Q: What does r²SCAN give for W$_{3}$Ni$_{2}$Al$_{3}$ (space group P-62m)?
A: The mean density of states in a window of roughly ±0.4 eV centred on E$_{F}$ is 0.792 states/eV per atom.

Task: estimate the r²SCAN result for Na substituting for Sr in Sr2PtNiO6 (space group R-3) (1 in 6).
Answer: mean density of states in a window of roughly ±0.4 eV centred on E$_{F}$ 0.581 states/eV per atom